## B2CTe (I-42d, #122)
hybrid DFT (HSE06) results
V/N: 11.3 A^3/atom